Calculated properties

non-crystalline In–Ga–Zn oxide with [In]:[Ga]:[Zn] = 1:4:1, O atom (neighbours Ga at 1.91 Å (which has 5 O), Zn at 2.12 Å (4 O), In at 2.12 Å (5 O), In at 2.37 Å (6 O); 2.41 Å from the defect) at an O vacancy (charge +2; the missing O was bonded to 2 Ga and 1 Zn; nearest metals Ga at 1.9 Å, Zn at 2.1 Å, Ga at 2.6 Å, Ga at 3.4 Å and Ga at 3.4 Å), broadening of 1 eV, energy axis shifted so the ZnO peak matches experiment by LAK with a full core hole on r²SCAN geometries (remark: such values missed their lab check; a learned potential made the glass; includes a lasting rearrangement of the glass) → O K-edge XANES onset energy at σ = 0.25 Mb 531.87 eV, O K-edge XAS centroid (528–548 eV) 538.38 eV, position of the 1st of 3 absorption peaks at the O K edge 534.6 eV, O K-edge NEXAFS peak energy (2nd peak out of 3) 538.5 eV, E_peak (O K-edge absorption, peak 3 of 3) 545.6 eV
single Ta adatom on Cu(100) with both in-plane lattice constants reduced by 3% by transition-state theory on RPBE with r²SCAN+rVV10's prefactor (remark: not checked against measurements; functionals disagree on its spin; the prefactor is assumed, and may be tenfold off) → exchange frequency per pathway with a surface atom at 25 °C 12000 s⁻¹, exchange frequency per pathway with a surface atom at 100 °C 590000 s⁻¹, exchange frequency per pathway with a surface atom at 250 °C 4.7e+07 s⁻¹, exchange frequency per pathway with a surface atom at 400 °C 5.4e+08 s⁻¹
reaction Co(iPr-amd)2* → Co(CH3CH(CH3)NC(CH2)NCH(CH3)CH3)(iPr-amd)* + H* on Si-terminated CoSi2(111) precovered with 6.1 H per nm², 1.49 nm² cell, iPr-amd: N,N'-diisopropylacetamidinate by harmonic transition-state theory on RPBE//rev-vdW-DF2 (remark: may be too fast, as any rise to the separated fragments isn't counted; may be bound too weakly, as this method favours another spin; the reactant is unbound in this method, so this means little) → log₁₀ of the forward rate constant kf (s⁻¹) at 200 °C 3.9, log₁₀ of the forward rate constant kf (s⁻¹) at 300 °C 5.4, log₁₀ of the forward rate constant kf (s⁻¹) at 400 °C 6.5
Ti2AlC [P63/mmc], Cl trapped at a vacancy of C, Cl next to 6 Ti by r2SCAN (remark: rough, from a coarse k-mesh) → V_rel 5.1 Å³